Relaxed structures from a DFT study of SiH2I2 adsorbed on Ru/Si-terminated CsCl-type RuSi(110) precovered with 6.2 CO per nm²

They can include metastable forms and reference structures, such as a clean host or a free molecule. Learned potentials proposed many of the starting structures, and made any amorphous part.

A slab (C6H2I2O6Ru32Si33), relaxed in rev-vdW-DF2 with the first 32 atoms held:
81
Lattice="10.1525 0 0 -3.3842 9.5719 0 0 0 25" pbc="T T F"
Ru 0.846 1.196 6
Si 3.384 1.196 6
Ru 5.922 1.196 6
Si 8.46 1.196 6
Si 0 3.59 6
Ru 2.538 3.59 6
Si 5.076 3.59 6
Ru 7.614 3.59 6
Ru -0.846 5.982 6
Si 1.692 5.982 6
Ru 4.23 5.982 6
Si 6.768 5.982 6
Si -1.692 8.375 6
Ru 0.846 8.375 6
Si 3.384 8.375 6
Ru 5.922 8.375 6
Si 0 0 8.072
Ru 2.538 0 8.072
Si 5.076 0 8.072
Ru 7.614 0 8.072
Ru -0.846 2.393 8.072
Si 1.692 2.393 8.072
Ru 4.23 2.393 8.072
Si 6.768 2.393 8.072
Si -1.692 4.786 8.072
Ru 0.846 4.786 8.072
Si 3.384 4.786 8.072
Ru 5.922 4.786 8.072
Ru -2.538 7.179 8.072
Si 0 7.179 8.072
Ru 2.538 7.179 8.072
Si 5.076 7.179 8.072
Si 3.393 1.188 10.139
Si 8.47 1.21 10.147
Si 5.076 3.59 10.145
Si 1.683 5.969 10.146
Si 6.759 5.991 10.139
Si 3.384 8.376 10.137
Ru 0.851 1.204 10.172
Ru 5.948 1.189 10.167
Si 0 3.589 10.165
Ru 2.556 3.569 10.162
Ru 7.596 3.61 10.162
Ru -0.85 5.975 10.172
Ru 4.204 5.991 10.167
Si -1.692 8.376 10.155
Ru 0.835 8.374 10.17
Ru 5.933 8.377 10.17
Si 0.014 0.053 12.19
Si 1.788 2.374 12.231
Si 6.815 2.442 12.202
Si 3.338 4.737 12.203
Si 8.365 4.806 12.231
Si -0.015 7.126 12.19
Si 5.042 7.207 12.155
Si 1.727 9.545 12.155
Ru 2.514 0.016 12.303
Ru 4.312 2.349 12.3
Ru 9.263 2.463 12.287
Ru 0.889 4.714 12.288
Ru 5.842 4.832 12.299
Ru -2.513 7.165 12.303
Ru 2.485 7.183 12.324
Ru 4.282 9.567 12.324
H 9.419 2.058 13.936
H 0.733 5.123 13.935
C 7.649 0.103 14.224
C 4.65 2.18 14.168
C 5.504 5.001 14.168
C 2.501 7.078 14.224
C 7.29 7.474 14.151
C -0.521 9.28 14.151
Si 0 3.589 14.289
O 4.964 2.038 15.271
O 5.189 5.145 15.271
O 7.044 7.715 15.254
O -0.276 9.039 15.254
O 7.669 0.176 15.376
O 2.481 7.007 15.376
I 1.621 2.608 15.885
I 8.532 4.572 15.884

A slab (C6H2I2O6Ru32Si33), relaxed in rev-vdW-DF2 with the first 32 atoms held:
81
Lattice="10.1525 0 0 -3.3842 9.5719 0 0 0 25" pbc="T T F"
Ru 0.846 1.196 6
Si 3.384 1.196 6
Ru 5.922 1.196 6
Si 8.46 1.196 6
Si 0 3.59 6
Ru 2.538 3.59 6
Si 5.076 3.59 6
Ru 7.614 3.59 6
Ru -0.846 5.982 6
Si 1.692 5.982 6
Ru 4.23 5.982 6
Si 6.768 5.982 6
Si -1.692 8.375 6
Ru 0.846 8.375 6
Si 3.384 8.375 6
Ru 5.922 8.375 6
Si 0 0 8.072
Ru 2.538 0 8.072
Si 5.076 0 8.072
Ru 7.614 0 8.072
Ru -0.846 2.393 8.072
Si 1.692 2.393 8.072
Ru 4.23 2.393 8.072
Si 6.768 2.393 8.072
Si -1.692 4.786 8.072
Ru 0.846 4.786 8.072
Si 3.384 4.786 8.072
Ru 5.922 4.786 8.072
Ru -2.538 7.179 8.072
Si 0 7.179 8.072
Ru 2.538 7.179 8.072
Si 5.076 7.179 8.072
Si 3.4 1.222 10.144
Ru 5.929 1.192 10.08
Si 8.444 1.17 10.146
Ru 2.48 3.631 10.131
Si 5.058 3.566 10.145
Ru 5.995 8.324 10.14
Si 3.403 8.4 10.146
Ru 0.84 1.199 10.175
Si -0.01 3.587 10.16
Ru 7.603 3.588 10.172
Ru -0.839 5.978 10.181
Si 1.691 5.993 10.161
Ru 4.226 5.987 10.174
Si 6.772 5.97 10.161
Si -1.68 8.376 10.161
Ru 0.842 8.387 10.171
Ru 4.243 2.383 12.083
Ru 4.255 9.555 12.088
Si 5.101 0.032 12.243
Si 1.722 2.425 12.21
Si 6.745 2.357 12.241
Si 3.365 4.747 12.21
Si 8.436 4.759 12.206
Si 0.018 7.212 12.207
Si 5.101 7.21 12.218
Si 6.746 9.539 12.219
Ru 2.52 0.043 12.332
Ru 9.271 2.394 12.323
Ru 0.858 4.778 12.333
Ru 5.876 4.788 12.332
Ru -2.493 7.147 12.344
Ru 2.525 7.212 12.317
C 2.56 0.203 14.218
C -0.758 2.192 14.195
C 5.751 4.687 14.219
C 0.702 4.888 14.228
C -2.475 7.135 14.244
C 2.772 7.146 14.189
O -0.643 2.069 15.34
O 2.936 7.061 15.33
O 2.554 0.327 15.367
O 5.643 4.644 15.368
O 0.592 4.965 15.374
O -2.45 7.118 15.398
H 5.308 8.762 16.035
I 6.046 1.05 16.156
Si 4.592 9.438 17.151
H 8.818 0.877 17.834
I 3.893 7.773 18.795

A slab (C6H2I2O6Ru32Si33), relaxed in rev-vdW-DF2 with the first 32 atoms held:
81
Lattice="10.1525 0 0 -3.3842 9.5719 0 0 0 30" pbc="T T F"
Ru 0.846 1.196 6
Si 3.384 1.196 6
Ru 5.922 1.196 6
Si 8.46 1.196 6
Si 0 3.59 6
Ru 2.538 3.59 6
Si 5.076 3.59 6
Ru 7.614 3.59 6
Ru -0.846 5.982 6
Si 1.692 5.982 6
Ru 4.23 5.982 6
Si 6.768 5.982 6
Si -1.692 8.375 6
Ru 0.846 8.375 6
Si 3.384 8.375 6
Ru 5.922 8.375 6
Si 0 0 8.072
Ru 2.538 0 8.072
Si 5.076 0 8.072
Ru 7.614 0 8.072
Ru -0.846 2.393 8.072
Si 1.692 2.393 8.072
Ru 4.23 2.393 8.072
Si 6.768 2.393 8.072
Si -1.692 4.786 8.072
Ru 0.846 4.786 8.072
Si 3.384 4.786 8.072
Ru 5.922 4.786 8.072
Ru -2.538 7.179 8.072
Si 0 7.179 8.072
Ru 2.538 7.179 8.072
Si 5.076 7.179 8.072
Si 8.45 1.166 10.145
Ru 5.855 1.252 10.133
Ru 7.681 3.533 10.132
Si 5.086 3.619 10.144
Ru 4.163 6.038 10.132
Si 6.758 5.952 10.145
Ru 5.989 8.318 10.132
Si 3.393 8.404 10.144
Ru 0.85 1.186 10.176
Si 3.379 1.206 10.163
Si 0.005 3.579 10.163
Ru 2.534 3.598 10.176
Ru -0.843 5.973 10.177
Si 1.686 5.992 10.163
Si -1.687 8.365 10.163
Ru 0.841 8.385 10.177
Ru 5.921 4.785 12.065
Ru 4.229 9.57 12.065
Si 5.104 0.039 12.221
Si 1.692 2.394 12.206
Si 6.768 2.393 12.246
Si 8.43 4.744 12.22
Si 3.413 4.825 12.221
Si 0 7.179 12.207
Si 5.076 7.178 12.246
Si 6.738 9.53 12.218
Ru 2.537 -0.001 12.331
Ru 4.229 2.424 12.341
Ru 9.306 2.358 12.338
Ru 0.845 4.784 12.329
Ru 7.615 7.145 12.341
Ru 2.536 7.21 12.34
C 2.522 0.008 14.228
C 9.244 2.163 14.227
C 4.289 2.601 14.231
C 0.835 4.784 14.226
C 7.551 6.963 14.23
C 2.6 7.385 14.23
O 2.509 0.015 15.382
O 9.195 2.01 15.369
O 4.332 2.732 15.376
O 0.828 4.785 15.38
O 7.505 6.829 15.375
O 2.649 7.519 15.375
H 1.041 0.25 19.005
I -0.314 3.188 19.13
H 2.625 1.979 19.741
Si 1.246 1.444 19.866
I 0.872 0.791 22.196

A slab (C6H2I2O6Ru32Si33), relaxed in rev-vdW-DF2 with the first 32 atoms held:
81
Lattice="10.1525 0 0 -3.3842 9.5719 0 0 0 30" pbc="T T F"
Ru 0.846 1.196 6
Si 3.384 1.196 6
Ru 5.922 1.196 6
Si 8.46 1.196 6
Si 0 3.59 6
Ru 2.538 3.59 6
Si 5.076 3.59 6
Ru 7.614 3.59 6
Ru -0.846 5.982 6
Si 1.692 5.982 6
Ru 4.23 5.982 6
Si 6.768 5.982 6
Si -1.692 8.375 6
Ru 0.846 8.375 6
Si 3.384 8.375 6
Ru 5.922 8.375 6
Si 0 0 8.072
Ru 2.538 0 8.072
Si 5.076 0 8.072
Ru 7.614 0 8.072
Ru -0.846 2.393 8.072
Si 1.692 2.393 8.072
Ru 4.23 2.393 8.072
Si 6.768 2.393 8.072
Si -1.692 4.786 8.072
Ru 0.846 4.786 8.072
Si 3.384 4.786 8.072
Ru 5.922 4.786 8.072
Ru -2.538 7.179 8.072
Si 0 7.179 8.072
Ru 2.538 7.179 8.072
Si 5.076 7.179 8.072
Si 8.45 1.168 10.145
Ru 5.855 1.253 10.132
Ru 7.682 3.534 10.132
Si 5.087 3.618 10.145
Ru 4.162 6.04 10.133
Si 6.759 5.953 10.145
Ru 5.991 8.319 10.132
Si 3.394 8.405 10.145
Ru 0.849 1.188 10.176
Si 3.379 1.206 10.162
Si 0.005 3.579 10.161
Ru 2.536 3.598 10.176
Ru -0.842 5.973 10.176
Si 1.687 5.993 10.161
Si -1.687 8.365 10.162
Ru 0.843 8.385 10.176
Ru 7.616 0 12.063
Ru 5.921 4.787 12.063
Si 5.106 0.038 12.218
Si 1.692 2.393 12.205
Si 6.768 2.394 12.245
Si 8.431 4.747 12.217
Si 3.413 4.825 12.217
Si 0.001 7.18 12.204
Si 5.078 7.18 12.245
Si 6.74 9.533 12.219
Ru 2.536 0.002 12.327
Ru 4.232 2.423 12.339
Ru 9.305 2.363 12.339
Ru 0.849 4.785 12.327
Ru 7.617 7.145 12.34
Ru 2.536 7.214 12.341
C 9.245 2.183 14.229
C 4.293 2.605 14.23
C 0.844 4.792 14.224
C 7.552 6.968 14.231
C 2.619 7.38 14.23
C -0.832 9.562 14.225
O 9.197 2.05 15.374
O 4.342 2.739 15.375
O 0.845 4.799 15.379
O 7.502 6.835 15.376
O 2.684 7.503 15.376
O -0.82 9.553 15.379
I 1.074 7.44 18.729
Si 0.352 7.649 21.064
I -2.044 8.142 21.236
H 1.105 8.768 21.688
H 0.616 6.36 21.754

A slab (C6O6Ru32Si32), relaxed in rev-vdW-DF2 with the first 32 atoms held:
76
Lattice="10.1525 0 0 -3.3842 9.5719 0 0 0 25" pbc="T T F"
Ru 0.846 1.196 6
Si 3.384 1.196 6
Ru 5.922 1.196 6
Si 8.46 1.196 6
Si 0 3.59 6
Ru 2.538 3.59 6
Si 5.076 3.59 6
Ru 7.614 3.59 6
Ru -0.846 5.982 6
Si 1.692 5.982 6
Ru 4.23 5.982 6
Si 6.768 5.982 6
Si -1.692 8.375 6
Ru 0.846 8.375 6
Si 3.384 8.375 6
Ru 5.922 8.375 6
Si 0 0 8.072
Ru 2.538 0 8.072
Si 5.076 0 8.072
Ru 7.614 0 8.072
Ru -0.846 2.393 8.072
Si 1.692 2.393 8.072
Ru 4.23 2.393 8.072
Si 6.768 2.393 8.072
Si -1.692 4.786 8.072
Ru 0.846 4.786 8.072
Si 3.384 4.786 8.072
Ru 5.922 4.786 8.072
Ru -2.538 7.179 8.072
Si 0 7.179 8.072
Ru 2.538 7.179 8.072
Si 5.076 7.179 8.072
Ru 0.918 1.143 10.134
Si 0 3.589 10.132
Ru 2.586 3.555 10.118
Ru 7.567 3.624 10.118
Ru -0.918 6.036 10.134
Si 3.392 1.193 10.167
Ru 5.928 1.193 10.175
Si 8.48 1.23 10.159
Si 5.077 3.59 10.159
Si 1.672 5.949 10.159
Ru 4.225 5.987 10.175
Si 6.761 5.986 10.167
Si -1.692 8.376 10.156
Ru 0.873 8.353 10.167
Si 3.384 8.375 10.163
Ru 5.896 8.398 10.167
Ru -0.79 2.404 12.073
Ru 0.79 4.774 12.073
Si -0.003 0.045 12.2
Si 6.845 2.436 12.197
Si 3.307 4.743 12.197
Si 0.002 7.133 12.2
Si 5.065 7.216 12.197
Si 1.704 9.535 12.197
Ru 7.58 0.054 12.349
Si 1.675 2.44 12.316
Ru 4.196 2.421 12.303
Si -1.675 4.739 12.317
Ru 5.958 4.76 12.303
Ru 2.572 7.124 12.349
Ru 7.55 7.224 12.315
Ru -0.781 9.529 12.315
C 2.478 0.065 14.213
C 7.736 0.107 14.237
C 4.511 2.226 14.175
C 5.643 4.954 14.175
C -2.476 7.116 14.213
C 2.416 7.071 14.237
O 4.729 2.097 15.301
O 5.425 5.084 15.301
O 2.394 0.143 15.36
O 7.833 0.147 15.387
O -2.393 7.038 15.361
O 2.319 7.032 15.387
